Simulation summary

K2Ca6Si4O15 in P2/c, K vacancy by DD-RSH-CAM (remark: further charges may be stable) => transition level above valence band (0/-1) 2.34 eV, transition level below conduction band (0/-1) 6.42 eV
hafnium(IV) nitride in C2/m, #12, native N interstitial by r²SCAN with HSE06 band edges (remark: further charges may be stable) => zero phonon line (electron capture at charge +1) 0.96 eV, relaxation energy (electron capture at charge +1) 0.70 eV
Y2Mo0.75Ti1.25O7 in I41/a, random alloy by r²SCAN+U => mean sizes of spin moments in atomic spheres (Mo) 1.10 μB
Rb3PdH5 in P4/mbm, #127, Rb antisite on the Pd site, in equilibrium with the phases into which the crystal would decompose by r²SCAN with HSE06 band edges => formation energy with Fermi level in mid gap 1.57 eV
Cs5Cd2Tl11(011) surface in Amm2, #38, top layer Cs, then Cs and Tl by DFT (r2SCAN) => work function 1.6 eV
cubic yttria, Y-site Al adjacent to Y-site Si by PBE0 (remark: the host may rearrange around Al_Y–Si_Y(+3)) => transition level above valence band (+3/+2) 0.92 eV
rhombohedral LAO(11-20) surface in R-3c, #167, top layer 2 O, then O, from the bulk band edges by DFT (r2SCAN) => electron affinity 2.4 eV
BiRhSe in P213, #198, Se-site Cl by DD-RSH-CAM (remark: further charges may be stable) => transition level above valence band (+1/0) 0.50 eV, transition level below conduction band (+1/0) 0.02 eV
MgH4C4O6 in C2/c, (111) surface, ending in half a plane of H over O, from the bulk band edges by DFT (r2SCAN) => ionization energy 7.5 eV
DyPSe3S in P-1, #2, native S interstitial by hybrid DFT (HSE06) (remark: 4f levels left out) => transition level above valence band (+2/+1) 0.13 eV, transition level below conduction band (+2/+1) 2.00 eV, transition level above valence band (+1/0) 0.19 eV, transition level below conduction band (+1/0) 1.94 eV
Zr2S in Pnnm, (110) surface, ending in Zr over Zr and Zr and, on the other side, ending in Zr over Zr and S by DFT (r2SCAN) => mean surface energy 1.67 J/m², mean tensile surface stress averaged over directions 1.9 N/m
orthorhombic zirconium(IV) nitride(001) surface, top layer N, then N, Zr and Zr by DFT (r2SCAN) => theoretical gap at face 1.03 eV
GaAlN2 in I-42d, #122, N vacancy by r²SCAN with HSE06 band edges => transition level above valence band (0/-1) 3.92 eV, transition level below conduction band (0/-1) 0.31 eV
Ag6GeO4(SO4) in I41/amd, (001) surface, ending in half a plane of Ag over 2 O by DFT (r2SCAN) => surface energy 1.0 J/m²
KV4O10 in Cmcm by DFT (r2SCAN) => magnetic moment 0.0 μB per atom
K3PaSn2S6 in C2/m, #12, S-site N, site 4i at 0.26 0 0.71 by DD-RSH-CAM => transition level above valence band (+1/0) 0.02 eV, transition level below conduction band (+1/0) 2.63 eV, transition level above valence band (0/-1) 0.02 eV, transition level below conduction band (0/-1) 2.63 eV
rhombohedral Sb in R-3m, (10-11) surface, ending in Sb over Sb by r²SCAN+rVV10 => outer atoms move out from slab middle (Sb) 0.06 Å
Mg4TeSe2S in P-4m2, #115, self-trapped hole (STH) by r²SCAN+rVV10 => trapping energy 0.11 eV, level above valence band 1.09 eV, distortion energy 0.98 eV
In7GaO12 in C2/c, Mg on Ga's site by r²SCAN with HSE06 band edges (remark: further charges may be stable) => unpaired electrons (charge 0) 1, unpaired electrons (charge -1) 0.00
KFe3(SeO4)2(OH)6 in R-3m, (01-12) surface, ending in O over 3 O, from the bulk band edges by r²SCAN+U => ionization energy 7.7 eV
tantalum dioxide(010) surface in Pbca, #61, top layer O, then Ta by DFT (r2SCAN) => work function 4.3 eV
SrPtAuSn2(001) surface in P4/nmm, #129, top layer a half-occupied layer of Au, then Sn by DFT (r2SCAN) => surface energy 0.9 J/m²
Na2ZnB6O11 in C2/c, (110) surface, ending in O over Na, O, B, BO and NaBO2, from the bulk band edges by hybrid DFT (HSE06) => electron affinity 0.6 eV
SrMnSbF(100) surface in P4/nmm, #129, top layer SrMnSbF, then SrMnSbF by DFT (r2SCAN) => moment within spheres of topmost atoms (Mn) 4.17 μB